DFT results

formula; space group; system; method; surface energy [J/m²]
In3AsSb2; C2/m; (100) surface, 9.1 Å film; r2SCAN; 0.32